Calculated properties

Cs2PbCrCl6 in Fm-3m, cubic (AFM, alternating (101) planes) was studied in GGA-PBEsol, where its net magnetization equals 0.00 Bohr magnetons per atom.
Within MS0, Fe6InGa3Al2 in Cm, monoclinic is found to have a net magnetization of 0.90 Bohr magnetons per atom.
CaNi2As2 in P4/nmm (-1.5% biaxial strain in the (001) plane) was studied in PET-OMAD-S (machine-learned potential), where its strain-induced change in total energy equals 2.887 meV per atom and its mean in-plane stress (negative in compression) equals -1.940 GPa.
Within r²SCAN, TiRh in P4/mmm is found to have a length of lattice vector a of 2.939 Å, a lattice constant c of 3.410 Å, a volumetric mass density of 8.502 g/cm^3 and a mean nearest-neighbour distance of 2.688 Å. Measurements on it find a = 4.173 Å (CuAu type). Measurements on TiRh (phase not stated) find a density of 8.31 g/cm³.